DFT results

compound, method, remark, thermochemical threshold energy at 0 K [eV]
gas-phase dissociative electron attachment e⁻ + SiH2(OtBu) → SiH2 + OtBu⁻, PBE0-D3(BJ)//ωB97X-D3(BJ), not checked against measurements, 2.14